crystal & space group & case & functional & remark & isotropic hyperfine constant a_iso of ¹³⁹La [MHz] & lanthanum-139 axial hyperfine parameter b (with A∥ = a + 2b) [MHz] \\
\hline
hexagonal La₂O₃ & P-3m1, trigonal & Zr substitutional on La paired with a vacancy on the O sublattice, charge 0, spin 1/2, on the O site with 4 La at a mean 2.39 Å, about Cs symmetry, nucleus: La with 7 O at 2.36 to 2.69 Å, 5.85 Å from the atom with the most spin & PBEsol on HSE06 geometries & hardly checked against measurements for such a metal; this charge is never the stable one; the orbital term is left out, and may be large; the isotropic part lacks core polarization & 7.36 & 1.12 \\